Calculations on interstitial Ni in α-AlF3 (R-3c) with HSE06 yield a dNN(Ni–F) at q = +2 of 2.02 angstrom, a dNN(Ni–F) at q = +1 of 2.04 angstrom, a dNN(Ni–F) at q = -1 of 1.81 angstrom and a dNN(Ni–F) at q = -2 of 1.98 angstrom.